DFT results

Q: What does r2SCAN meta-GGA give for ordered Hf0.25Zr0.75C (Pm-3m)?
A: The DOS near E_F (about ±0.4 eV) is 0.129 states/eV per atom.

Task: estimate the WC result for AlB2-type vanadium diboride.
Answer: DOS near E_F (about ±0.4 eV) 0.394 states/eV per atom

Task: estimate the WC result for InCdMg6 (P-6m2).
Answer: DOS near E_F (about ±0.4 eV) 0.383 states/eV per atom

Task: estimate the optB88-vdW result for B2 RuSc (Pm-3m).
Answer: DOS near E_F (about ±0.4 eV) 0.855 states/eV per atom